DFT results

When an I atom (bonded to Si) of intact adsorbed SiH2I2 on bare AlN(10-10) surface (1.08 nm⁻² coverage) is calculated with HSE06 ΔSCF on r2SCAN+rVV10 geometries (remark: its lab check passed, but had no case like this; at best metastable, as a reacted form is lower), the I 3d5/2 core ionization energy (relative to the vacuum level of the surface with no adsorbate, calibrated using one experimental peak) is 625.20 eV.
We ran r2SCAN ΔSCF on r2SCAN+rVV10 geometries on an I atom (no bond to the surface; accepting 2 H bonds from N) of reacted SiH2I2 (split into H2ISi (on N) and I (with no bond to the surface)) on Si(100)-(2×1) slab with one NH₂ at the same end of every dimer in a row and one H at the opposite end (0.85 nm⁻² coverage) (remark: its lab check passed, but had no case like this; other products may be lower) and found that its I 3d5/2 core ionization energy (relative to the vacuum level of the surface with no adsorbate, calibrated using one experimental peak) is 622.36 eV.
When an I atom (in I3Ti; bonded to Ti, and to Hf of the surface) of reacted TiI4 (split into I3Ti (on Hf and O) and I (on Hf)) on HfO₂(-111) (monoclinic, clean surface) (0.76 nm⁻² coverage) is calculated with PBEsol ΔSCF on r2SCAN+rVV10 geometries (remark: its lab check passed, but had no case like this; other products may be lower), the I 3d5/2 core ionization energy (relative to the vacuum level of the surface with no adsorbate, calibrated using one experimental peak) is 624.80 eV.
We ran RPBE ΔSCF on r2SCAN+rVV10 geometries on an I atom (in BI; bonded to B) of reacted BI3 (split into BI (on Cu) and 2 × I (on Cu)) on pristine Cu(111) (1.14 nm⁻² coverage) (remark: its lab check passed, but had no case like this; other products may be lower) and found that its I 3d5/2 core-level binding energy relative to EF (calibrated against one experimental peak) is 619.67 eV.
When an I atom (bonded to 3 Pt of the surface; one of 2 alike) of reacted SiH2I2 (split into SiH (on Pt), H (on Pt) and 2 × I (on Pt)) on bare Pt(111) (coverage 0.94 per nm²) is calculated with r2SCAN ΔSCF on r2SCAN+rVV10 geometries (remark: its lab check passed, but had no case like this; other products may be lower), the I 3d5/2 core-level binding energy relative to EF (calibrated against one experimental peak) is 619.56 eV.
We ran PBEsol ΔSCF on r2SCAN+rVV10 geometries on an I atom (bonded to Hf, and to Zr of the surface; I-Hf 2.93 Å, I-surface Zr 3.20 Å) of intact adsorbed HfI4 on ZrO₂(-111) (monoclinic, clean surface) (0.75 nm⁻² coverage) (remark: its lab check passed, but had no case like this) and found that its I 3d5/2 core ionization energy (relative to the vacuum level of the surface with no adsorbate, calibrated using one experimental peak) is 624.08 eV.